DFT results

Compound	Symmetry	Theory	Result
ThPa2O6	P-3m1	HSE06 hybrid DFT	theoretical least direct gap 1.55 eV
CoPtSnO6	P42nm	r2SCAN+U	log moment slope with log volume 0.29; hydrostatic bulk modulus 217 GPa